DFT results

When monoclinic Al₅Cu₄Rh (space group C2/m, No. 12) (+3% equibiaxial strain in (010)) is calculated with HSE, the DOS within ~0.2 eV of E_F is 0.237 states/eV per atom, the strain energy per atom is 18.55 meV/atom and the average in-plane stress (σ_xx + σ_yy)/2 (tensile > 0) is 6.287 GPa.
When trigonal P₂Ru₂Ta (space group P3̄m1, No. 164) is calculated with GGA-PBEsol, the DOS within ~0.2 eV of E_F is 0.726 states/eV per atom.
We ran HSE on tetragonal BaCLa (space group P4/nmm, No. 129) and found that its DOS within ~0.2 eV of E_F is 0.635 states/eV per atom.
We ran BEEF-vdW on Ti3NbMn4 (space group Pmmm) and found that its DOS within ~0.2 eV of E_F is 0.946 states/eV per atom.
When rhombohedral CuInSn (space group R3̄m, No. 166) is calculated with r²SCAN, the DOS within ~0.2 eV of E_F is 0.355 states/eV per atom.
We ran rMS-RPBEl on tetragonal CuRuW (space group I4mm, No. 107) (+1% equibiaxial strain in (110)) and found that its DOS within ~0.2 eV of E_F is 0.879 states/eV per atom and its mean carrier speed at the Fermi energy is 2.188 10⁵ m/s.
When rhombohedral C₂Mo₂V (space group R3̄m, No. 166) is calculated with r²SCAN, the DOS within ~0.2 eV of E_F is 0.526 states/eV per atom.
We ran GGA-PBEsol on BaCuGa3 (space group I4mm) (+0.8% biaxial strain in the (001) plane) and found that its DOS within ~0.2 eV of E_F is 0.426 states/eV per atom, its strain energy per atom is 0.646 meV/atom and its average in-plane stress (σ_xx + σ_yy)/2 (tensile > 0) is 0.622 GPa.
When orthorhombic MnNi₂ (space group Immm, No. 71) is calculated with AM05 (remark: not the ground state), the DOS within ~0.2 eV of E_F is 1.649 states/eV per atom, the mean carrier speed at the Fermi energy is 2.078 10⁵ m/s, the spin polarisation in the vicinity of the Fermi level is 48.85 % and the maximum atom-resolved spin moment is 1.416 μB.
When orthorhombic Nb₃W₃Zr₂ (space group Immm, No. 71) is calculated with r²SCAN, the DOS within ~0.2 eV of E_F is 1.001 states/eV per atom, the Hill shear modulus is 43.25 GPa, the VRH Young's modulus is 119.7 GPa, the ν_H is 0.384, the longitudinal wave speed c_L in a polycrystal is 4.442 km/s and the v_t (polycrystal) is 1.931 km/s.
We ran r²SCAN+rVV10 on a sheet of NbMoS4 (+2% biaxial strain in its plane) and found that its DOS within ~0.2 eV of E_F is 0.402 states/eV per atom.
We ran r²SCAN on tetragonal RuV₇ (space group I4/mmm, No. 139) and found that its DOS within ~0.2 eV of E_F is 1.080 states/eV per atom.
We ran rev-vdW-DF2 on SbSe (space group Imm2) (-3% biaxial strain in the (010) plane) and found that its DOS within ~0.2 eV of E_F is 0.101 states/eV per atom, its strain energy per atom is 22.21 meV/atom and its average in-plane stress (σ_xx + σ_yy)/2 (tensile > 0) is -4.363 GPa.
When tetragonal BaCuFeLuO₅ (space group P4mm, No. 99) is calculated with r²SCAN+rVV10 (remark: not the ground state), the DOS within ~0.2 eV of E_F is 0.111 states/eV per atom, the spin polarisation in the vicinity of the Fermi level is 33.16 % and the maximum atom-resolved spin moment is 3.992 μB.
We ran r²SCAN on orthorhombic MgOSc₃ (space group Cmcm, No. 63) and found that its DOS within ~0.2 eV of E_F is 0.681 states/eV per atom.
When tetragonal ordered In₀.₅Ga₀.₅Bi (space group I4̄2d, No. 122) is calculated with optPBE-vdW, the DOS within ~0.2 eV of E_F is 0.097 states/eV per atom.
When cubic CuO₃Y (space group Pm3̄m, No. 221) is calculated with GGA-PBEsol, the DOS within ~0.2 eV of E_F is 0.204 states/eV per atom, the Hill shear modulus is 89.01 GPa, the VRH Young's modulus is 232.9 GPa, the elastic stiffness constant C11 is 379.9 GPa, the elastic stiffness constant C12 is 114.1 GPa and the elastic stiffness constant C44 is 67.71 GPa.
When tetragonal AuCd₂LaPt (space group P4/nmm, No. 129) is calculated with DFT-LDA, the DOS within ~0.2 eV of E_F is 0.403 states/eV per atom.
When hexagonal CdK₂ (space group P6/mmm, No. 191) (using the K₂Ag cell parameters) is calculated with DFT-LDA (remark: doubtful), the DOS within ~0.2 eV of E_F is 0.714 states/eV per atom and the mean carrier speed at the Fermi energy is 5.052 10⁵ m/s.
When orthorhombic CoSc₂Ta (space group Imm2, No. 44) (ε_biax = +2% in the (010) plane, all other strains zero) is calculated with HSE, the DOS within ~0.2 eV of E_F is 0.457 states/eV per atom, the mean carrier speed at the Fermi energy is 4.464 10⁵ m/s, the strain energy per atom is 12.59 meV/atom and the average in-plane stress (σ_xx + σ_yy)/2 (tensile > 0) is 5.307 GPa.
When Rb2AgRuF6 (space group Fm-3m) is calculated with MS1, the DOS within ~0.2 eV of E_F is 0.833 states/eV per atom, the spin polarisation in the vicinity of the Fermi level is -100 % and the maximum atom-resolved spin moment is 0.831 μB.
When tetragonal Au₆ScZn (space group P4/mmm, No. 123) is calculated with MGGAC, the DOS within ~0.2 eV of E_F is 0.395 states/eV per atom.
When Lu3Co2Zn (space group P4/mmm) (on the lattice of Y3Co2Zn) is calculated with LDA+U, the DOS within ~0.2 eV of E_F is 0.755 states/eV per atom and the maximum atom-resolved spin moment is 0.000 μB.
When tetragonal Cr₃Nb₂ (space group I4/mmm, No. 139) is calculated with MS-B86bl, the DOS within ~0.2 eV of E_F is 0.683 states/eV per atom.
When trigonal As₂In₃Sb (space group P3̄m1, No. 164) is calculated with r²SCAN+D3(BJ), the DOS within ~0.2 eV of E_F is 0.440 states/eV per atom.
When trigonal AsCdSb (space group P3m1, No. 156) is calculated with MS0, the DOS within ~0.2 eV of E_F is 0.362 states/eV per atom.
We ran AM05 on orthorhombic Hf₃OPb (space group Cmcm, No. 63) and found that its DOS within ~0.2 eV of E_F is 0.558 states/eV per atom.
When rhombohedral FeLaO₃ (space group R3̄c, No. 167) is calculated with MS-B86bl, the DOS within ~0.2 eV of E_F is 0.334 states/eV per atom, the spin polarisation in the vicinity of the Fermi level is -31.62 % and the maximum atom-resolved spin moment is 3.868 μB. As measured, FeLaO3 (Pnma) has an ordered moment of 4.6 μB (for Fe).
We ran HISS+SOC on TaPtGe (space group P21/m) and found that its DOS within ~0.2 eV of E_F is 0.262 states/eV per atom.
We ran r²SCAN on Pd6AgAl2 (space group Fmmm) and found that its DOS within ~0.2 eV of E_F is 0.328 states/eV per atom, its Hill shear modulus is 45.68 GPa, its VRH Young's modulus is 125.4 GPa, its ν_H is 0.372, its longitudinal wave speed c_L in a polycrystal is 4.745 km/s and its v_t (polycrystal) is 2.140 km/s.
When β-BMn is calculated with r²SCAN, the DOS within ~0.2 eV of E_F is 0.214 states/eV per atom, the spin polarisation in the vicinity of the Fermi level is -23.12 % and the maximum atom-resolved spin moment is 2.276 μB.
When tetragonal CdPd₈ (space group I4/mmm, No. 139) is calculated with r²SCAN, the DOS within ~0.2 eV of E_F is 1.284 states/eV per atom.